DFT results

According to rev-vdW-DF2, atomic N adsorbed on Mo(110) precovered with 2.9 (CH3)3CN per nm² (1.75 nm² cell) (remark: this method missed its lab check on clean surfaces; the clean surface's cell may differ in width) has an adsorption energy difference from the bare surface (positive if weaker) of -0.08 eV.